DFT results

crystal, method, remark, energy of substitutional Bi relative to the lowest-energy Bi configuration there [eV], substitutional bismuth–copper vacancy pair energy relative to the most stable bismuth state there [eV]
Bi diffusion along the Σ11 (113)[1-10] symmetric tilt grain boundary in fcc Cu, RPBE, the same calculation in r2SCAN missed its lab check, 0.02, 0.00